| crystal | space group | functional | result |
|---|---|---|---|
| HfGa₂Ge | I4/mmm | r2SCAN | Fermi-level density of states 0.57 per eV per atom |
| Ti3NbZn2 | Cmmm | r2SCAN | average Bader volume per Ti atom 12.1 Å³; average Bader volume per Nb atom 21.6 Å³; average Bader volume per Zn atom 19.1 Å³ |